Simulation summary

slab model of the tetragonal HfO₂ (110) surface (P42/nmc, free-standing, 6 cation layers), indexed on a 3.6 × 3.6 × 5.2 Å cell, with 2 H2O taken up on each face per 26 Å² cell / one-shot HSE06 on r2SCAN+rVV10 orbitals and geometries (remark: the same calculation in r2SCAN+rVV10 missed its lab check; it may have no barrier to the lower form; only metastable) / surface energy (mean of both faces, relative to the crystal and free H2O at 0 K): -0.1 J/m²
slab model of the tetragonal ZrO₂ (101) surface (P42/nmc, free-standing, 6 cation layers), indexed on a 3.6 × 3.6 × 5.2 Å cell, 1×2 cell, bare / LDA on r2SCAN+rVV10 geometries (remark: not checked against measurements) / surface energy (mean of both faces): 1.4 J/m² / energy relative to the bulk monoclinic (P21/c) phase: 384.3 meV per cation / energy of the crystal that it was cut from relative to the bulk monoclinic (P21/c) phase: 54.7 meV per cation / magnitude of the difference between its faces' vacuum levels: 0.00 eV
freestanding Hf₀.₅Zr₀.₅O₂ membrane with (001) faces and 8 cation layers, derived from the polar oIII polymorph (Pca2_1), polar axis c, Hf and Zr in alternate planes, with 2 H2O taken up on each face and 1 × (H⁺ taken off on the positive face and H⁺ added on the negative face) per 26 Å² cell / LDA on r2SCAN+rVV10 geometries (remark: not checked against measurements) / surface energy (mean of both faces, relative to the crystal and free H2O at 0 K): -0.6 J/m² / energy relative to the bulk monoclinic (P21/c) phase and free H2O at 0 K: -83.0 meV per cation / energy of the crystal that it was cut from relative to the bulk monoclinic (P21/c) phase: 43.9 meV per cation